DFT results

WC run on VMnIrNi (space group No. 47), +2% [100] uniaxial strain, lateral dimensions fixed (remark: doubtful) finished: net magnetic moment = 0.5 μB/atom